{"formula": "V_O with added F near the a-Al2O3/a-SiO2 interface", "case": "0.6 Å into the amorphous Al2O3 from interface 1", "xc": "DFT-r2SCAN", "remark": "one site in one model; a metastable level in HSE06; includes a wider rearrangement of the stack; the same calculation in HSE06 missed its lab check", "transition level above valence band of amorphous Al2O3 (0/-1) [eV]": 2.90}